Within r2SCAN meta-GGA, NaBS2O8 (I-4) is found to have a volume of 11.5 Å³ per atom.

LiSrF3 (Pm-3m, no. 221) was studied in r2SCAN0, where its volume equals 10.9 Å³ per atom.

Within DFT (PBE), Ca2Ru3B5 (C2) is found to have a volume of 13.9 Å³ per atom.

Within r2SCAN meta-GGA, cesium silver bismuth iodide (Fm-3m, no. 225) is found to have a volume of 44.8 Å³ per atom.

cesium hexachloromolybdate(IV) (Fm-3m, no. 225) was studied in r2SCAN+U+rVV10 (remark: the magnetic order is undecided), where its magnetization M equals 0.22 μ_B/atom.

Rb2NiP2 (Cmcm, no. 63) was studied in r2SCAN meta-GGA, where its E_f equals -0.56 eV per atom.

Within r2SCAN meta-GGA, Li2Mn2OTe2 (Cmcm, no. 63) is found to have a density ρ of 4.30 g/cm3, an energy above the lowest-energy combination of other phases of 63 meV per atom and an energy of cohesion of 3.59 eV per atom.

Within HSE06 hybrid DFT, lithium hexafluorosilicate (P312, no. 149) is found to have a calculated direct band gap of 11.06 eV.